DFT results

PET-OMat-S (machine-learned potential) gives triclinic MgGa$_{2}$Se$_{2}$STe in P1 a S-wave velocity of the polycrystalline material of 2.066 km s⁻¹ and a Debye temperature from elastic wave velocities of 227.0 K. DFT (PBEsol) gives AlIn5P6 in P-31m a S-wave velocity of the polycrystalline material of 2.338 km s⁻¹ and a Debye temperature from elastic wave velocities of 288.5 K.